| crystal | space group | case | theory | remark | density of electronic states g(E) within roughly 0.2 eV on either side of the Fermi level [states/eV per atom] |
|---|---|---|---|---|---|
| Sr2GaSbP(100) surface | P2_1/m | 20.9 Å film | r2SCAN+SOC | - | 0.393 |
| TiVMoCo(110) surface | F-43m | 8.4 Å film | DFT (PBEsol) | - | 0.924 |
| La2Pt2Au(100) surface | P4/mbm | 11.5 Å film | DFT (r2SCAN) | doubtful | 0.599 |
| Pt8Ag(0001) surface | P-31m | 6.8 Å film | DFT (LDA) | - | 2.235 |